DFT results

Au on Si's site with added H near the interface of SiO2 on Si(001), 3.6 Å into the Si from interface 1 by TASK (remark: one site in one model; shallow levels aren't counted) → stable charge with the Fermi level at the VBM of Si 0.00 e, stable charge with the Fermi level at the CBM of Si -1 e
C occupying a lattice site of Si with additional H near the interface between a film of Si₃N₄ and its Si(001) substrate, depth in Si = 3.8 Å, relative to interface 1 by TASK (remark: one site in one model; shallow levels aren't counted) → stable charge with the Fermi level at the VBM of Si 1 e, stable charge with the Fermi level at the CBM of Si -1 e